Computed values

At the r2SCAN meta-GGA level, Sr2Cr3As2O2 (I-4m2) (-1% biaxial strain in the (001) plane) shows an a-axis lattice constant of 4.011 angstrom, a length of lattice vector c of 18.83 angstrom, a theoretical density of 5.625 g/cm3, an average nearest-neighbor distance ⟨dNN⟩ of 2.372 angstrom, a d_min(O–first shell) of 2.005 angstrom and a longest O–neighbour distance in the first coordination sphere of 2.005 angstrom.
At the r2SCAN meta-GGA level, Zn3Hg2Se4Te (R3m) (-0.5% (0001) biaxial strain) shows an a-axis lattice constant of 4.188 angstrom, a length of lattice vector c of 52.11 angstrom, a theoretical density of 6.551 g/cm3, an average nearest-neighbor distance ⟨dNN⟩ of 2.535 angstrom, a d_min(Hg–first shell) of 2.636 angstrom and a longest Hg–neighbour distance in the first coordination sphere of 2.652 angstrom.